DFT results

According to LAK on r²SCAN geometries, an O atom (bonded to 4 Zn; 3.85 Å from the defect) at an O vacancy (charge 0; the missing O was bonded to 1 Ga and 2 Zn; nearest metals Ga at 1.5 Å, Zn at 1.7 Å, Zn at 2.2 Å, Zn at 3.1 Å and Zn at 3.2 Å) in a-In–Ga–Zn–O with cation ratio In:Ga:Zn = 1:1:4 (remark: such values missed their lab check; a learned potential made the glass; the sign means little, as η is near 1) has a ¹⁷O NMR quadrupolar coupling parameter C_Q of 1.90 MHz.